According to r²SCAN+rVV10, the Ru$_{4}$Si$_{3}$ (001)/Ni$_{3}$S$_{2}$ (10$\bar{1}$1) interface has a work of separation of 2.54 J/m², a shortest distance across of 2.26 Å and a contact potential of -0.137 eV.
At the r²SCAN+rVV10 level, the B$_{6}$O (10$\bar{1}$1)/Si (100) interface shows a work of separation of 2.97 J/m², a shortest distance across of 1.80 Å and an interface dipole of 0.231 eV.
According to r²SCAN+rVV10, Fm-3m KCl(110) on Pnnm InS(100) has a work of separation of 0.247 J/m², a shortest distance across of 2.50 Å and an interface dipole of -1.72 eV.
At the r²SCAN+rVV10 level, the RbO (001)/t-ZrO$_{2}$ (100) interface, lattice match 2 shows a work of separation of 0.249 J/m², a shortest distance across of 2.94 Å and an interface dipole of -0.817 eV.
At the r²SCAN+rVV10 level, the Mg (10$\bar{1}$1)/CdCN$_{2}$ (01$\bar{1}$2) interface (remark: this method failed a lab check: work of separation) shows a work of separation of 1.49 J/m².
At the r²SCAN+rVV10 level, the Ru$_{2}$Si (010)/PtIn$_{2}$ (110) interface shows a work of separation of 2.71 J/m², a shortest distance across of 2.45 Å and a contact potential of 0.438 eV.
At the r²SCAN+rVV10 level, the Zr (10$\bar{1}$0)/HfO$_{2}$ (010) (Pbca) interface, lattice match 3 (remark: this method failed a lab check: work of separation) shows a work of separation of 2.58 J/m².
According to r²SCAN+rVV10, the Sn (100)/CrB (021) interface has a work of separation of 3.23 J/m², a shortest distance across of 2.63 Å and a contact potential of -0.667 eV.